Crystal & Space group & Case & Method & Result \\
\hline
KTaO3 & Pm-3m & Zn substituting for Ta, 1 in 8 & PBEsol+SOC & total magnetic moment per cell 2.996 μB; largest local spin magnetic moment μ_spin 0.249 μB; maximum absolute site-resolved orbital moment m_orb 0.011 μB \\
Pd8In & - & (110) film, about 12 Å thick ({100} on the underlying cubic axes), with Ni for the outermost Pd & DFT (PBEsol) & electron work function 4.76 eV \\
VRuNiGa(100) surface & I-4m2 & 5.7 Å film & DFT (r2SCAN) & electron work function 4.61 eV \\
Zr3Pd12In & P4/mmm & Au substituting for Pd (site 3 of 5), 1 in 24 & vdW-DF2 & electronic density of states near the Fermi level (within about 0.4 eV) 0.137 states/eV per atom \\
Mg15Mn & P-6m2 & Cd-on-Mg substitution (CdMg) (site 2 of 5), 1 in 30 & hybrid DFT (HSE06) & electronic density of states near the Fermi level (within about 0.4 eV) 0.343 states/eV per atom; spin polarisation of the electronic states near the Fermi level -5.87 %; total magnetic moment per cell 8.85 μB; largest local spin magnetic moment μ_spin 4.662 μB \\
TaNbC2 & P2/m & neutral C vacancy (VC) (site 3 of 4), 24-atom cell & DFT (PBEsol) & electronic density of states near the Fermi level (within about 0.4 eV) 0.346 states/eV per atom \\
Ba3Ag2Sn2(010) surface & C2/m & 9.9 Å film & DFT (r2SCAN) & electron work function 2.59 eV \\
PbCuF4 & C2/m & - & optPBE-vdW & net magnetization 0.17 Bohr magnetons per atom \\